DFT results

r2SCAN meta-GGA run on Ca2Pt3ZnGa4 (P-4m2) finished: states at Fermi level with spin-orbit coupling = 0.45 per eV per atom